DFT results

HSE06 on r2SCAN geometries run on rearranged form of amorphous HfO2 with F, then modified (O replaced by 2 F: 5.0 per nm²), recoil ejection of HfF5 from the surface, kick along the outward normal to the entire HfF5 group with the ligands it shares with neighbours, 2 Hf–F and 4 F–Hf surface bonds, Hf 1.82 Å beneath the top atom, cell area 1.19 nm², 0 K (remark: not checked against measurements; a learned potential made the glass) finished: energy cost of removing a neutral HfF5 group with both fragment and surface held rigid = 14.44 eV